## ordered In0.8Al0.2N in I4/mmm, no. 139
SevenNet-0 (machine-learned potential) results
formation energy: 0.1 eV/atom